Simulation summary

Formula & Space group & Case & Functional & Remark & Result \\
\hline
monoclinic hafnium oxide & - & pair made of N at an interstitial site and a Zr-for-Hf substitution, charge -1, on the O site with 3 Hf at 2.04 to 2.14 Å, atom: N with 1 O at 1.51 Å, 2 Hf at 2.11 to 2.20 Å and 1 Zr at 2.22 Å, part of the defect & HSE06 ΔSCF on r2SCAN geometries & such values missed their lab check & core-level N 1s binding-energy shift (relative to N on O's site at charge -1) 2.12 eV \\
C on Si's site near the interface of nitrided SiO2 on the polar faces of 4H-SiC & - & 5.8 Å into the 4H-SiC from interface 1, the Si face, (0001), of 4H-SiC against nitrided SiO2 & DFT (r2SCAN) & one site in one model; shallow levels aren't counted & stable charge across the gap of 4H-SiC 0.00 e \\
InGaAs2 & - & recoiling Ga atom, CuAu-ordered zinc blende structure, bonded to 4 As, 144-atom cell at 0 K, kicked about 3° off [100], 51° from pointing at a bonded neighbour, on a line that passes 1.9 Å from the As atom 4.5 Å ahead, one trajectory after a recoil of 17.2 eV & PBEsol on r2SCAN geometries & not checked against measurements & potential energy over the perfect crystal's (at the trajectory's highest frame) 12.36 eV \\
the reaction Mo(NH3)I4* → Mo(NH2)I4* + H* on Mo/N-terminated β-Mo2N(001) & - & - & harmonic transition-state theory on RPBE//rev-vdW-DF2 & close to its periodic image, so may depend on the cell's size; only an estimate, as no saddle converged; a reactant or product has no intact minimum & log10 of the backward rate constant in s⁻¹ (300 °C, per site at unit coverages) 0.0 \\
trimolybdenum silicide & #223 & He at an interstitial site, at 1 bar He, assuming no compound formation & PBEsol on rescaled r2SCAN geometries & not checked against measurements & log10 of the solubility in He atoms per host atom (100 °C) -79.6; log10 of the solubility in He atoms per host atom (400 °C) -46.9; log10 of the solubility in He atoms per host atom (800 °C) -31.7 \\
MoSi$_2$(110) surface step SiClI$_3$(a) → SiClI$_2$(a) + I(a) (tetragonal phase, Mo/Si-terminated) & - & - & r2SCAN+rVV10//rev-vdW-DF2 & not checked against measurements & reaction energy (each species adsorbed separately) -0.83 eV \\
bilayer of α-In2Se3-type Ga2Te3 (fourfold side up) on α-In2Se3-type Ga2Te3 (fourfold side down) midway between AbBcA BcAaB and AbBcA CaBbC stacking & - & stacking listed bottom to top, anions in uppercase & DFT (LDA) & not checked against measurements; rough, as the gap is nearly or fully closed; a layer's own planes slip at some shifts, so it may keep its form only by symmetry; a layer's own planes begin to slip between the stable stackings & energy relative to AbBcA BcAaB stacking 26.20 meV per unit cell \\
B3 aluminum arsenide & - & O-for-As substitution, net spin moment: 0 μB for charge +1, 1 μB for charge 0 & HISS & this method missed its lab check & transition level above valence band (+1/0) 1.66 eV; transition level below conduction band (+1/0) 0.72 eV \\
amorphous In-Zn-O with In:Zn = 1:1 & - & O atom (bonded to 4 Zn; 3.16 Å from the defect) at interstitial H (charge -1; as H on metal; nearest metals In at 1.8 Å, In at 2.7 Å, Zn at 2.9 Å, In at 2.9 Å and Zn at 3.5 Å) & DFT (r2SCAN) & not checked against measurements; a learned potential made the glass; the structure isn't a minimum in HSE06; usually not the lowest form at this charge; without the cell's charged background, about 0.2 eV higher per unit of positive charge; with the core hole its sign may differ & initial-state O 1s binding-energy shift (relative to its element's mean in the defect-free film) 0.01 eV; initial-state O 1s binding-energy shift (relative to the same atom without the defect) -0.04 eV \\
initially bare α-MoO3(010), after adsorbing 7.0 HBr per nm² & - & reaction HBr(g) → HBr(surface, split or whole), 1.29 nm² cell & RPBE//r2SCAN+rVV10 & not checked against measurements; a rebuilt layer, which a real surface needn't reach; the slab may be too thin & mean reaction energy (from zero up to this coverage) -0.10 eV; mean reaction energy (from 5.4 per nm² up to this coverage) 0.10 eV \\
Nb diffusion in the Ir bulk & - & - & DFT-PBEsol & the same calculation in r2SCAN missed its lab check & migration barrier of the pair of substitutional Nb and a vacancy on Ir sites 2.93 eV \\
(111) face of bare palladium & - & ordered monolayer of the thiol C8H18S (R-SH → RS* + ½ H2, R = octyl) & BEEF-vdW on rev-vdW-DF2 geometries & this kind of calculation missed its lab check; r2SCAN+rVV10's magnetism here may be an artefact & packing density with the lowest energy per molecule (out of 3.81, 4.36 and 5.09) 3.81 molecules/nm² \\
amorphous mixed oxide of indium, gallium and zinc in the atomic proportions 2:1:3 & - & O atom (of a hydroxyl; neighbours Zn at 1.94 Å (which has 4 O), Zn at 2.08 Å (4 O); H at 0.971 Å; 0.97 Å from the defect) at an O vacancy holding two H (charge +2; as one H on metal and a hydroxyl; the missing O was bonded to 4 In; nearest metals In at 2.2 Å, In at 2.2 Å, In at 2.5 Å, Zn at 3.0 Å and In at 3.1 Å) & r2SCAN ΔSCF & a learned potential made the glass; includes a lasting rearrangement of the glass; without the cell's charged background, about 0.2 eV higher per unit of positive charge & core-level O 1s binding-energy shift (relative to its element's mean in the defect-free film) 1.19 eV \\
diffusion of the interstitial B along the Σ3 (112)[1-10] symmetric tilt grain boundary in L12 Al3Sc & - & - & RPBE & not checked against measurements & migration barrier (along [1-10]) 1.23 eV \\
amorphous Ga-Zn oxide (Ga:Zn = 1:5) & - & Zn atom (bonded to 4 O; 3.92 Å from the defect) at an O vacancy (charge 0; the missing O was bonded to 1 Ga and 3 Zn; nearest metals Zn at 1.4 Å, Zn at 1.8 Å, Zn at 1.9 Å, Ga at 3.0 Å and Zn at 3.4 Å) & LAK on r2SCAN geometries & such values missed their lab check; a learned potential made the glass; includes a lasting rearrangement of the glass & quadrupole coupling C_Q of ⁶⁷Zn 19.4 MHz \\
amorphous In-Zn-O with In:Zn = 1:2 & - & O atom (bonded to 1 In and 3 Zn; 2.42 Å from the defect) at an O vacancy (charge +2; the missing O was bonded to 4 Zn; nearest metals Zn at 2.0 Å, Zn at 2.4 Å, Zn at 2.8 Å, Zn at 2.8 Å and Zn at 3.1 Å) & HSE06 on r2SCAN geometries & such values missed their lab check; a learned potential made the glass; includes a lasting rearrangement of the glass & quadrupole coupling C_Q of ¹⁷O 4.33 MHz \\